{"compound": "PbZnI4", "space_group": "P3m1", "system": "+2.4% biaxial strain in the (0001) plane", "method": "PBE+D3(BJ)", "cell length a [Å]": 4.324, "c-axis length [Å]": 13.75, "mass per unit volume [g/cm3]": 5.819, "average nearest-neighbor distance [Å]": 3.069, "min. Pb–1NN distance [Å]": 3.209, "maximum first-shell bond length around lead [Å]": 3.210}
{"compound": "SnTaS2Se2", "space_group": "P-6m2, hexagonal", "method": "PBE+D3(BJ)", "mean atomic volume [Å³/atom]": 21.6}